[r²SCAN] Ba2(O2)F2 (space group C2/m, monoclinic): formation energy with respect to competing phases = 18 meV/atom
[r2SCAN+rVV10] KZnScSe3 (space group P21/m, monoclinic): formation energy with respect to competing phases = 30 meV/atom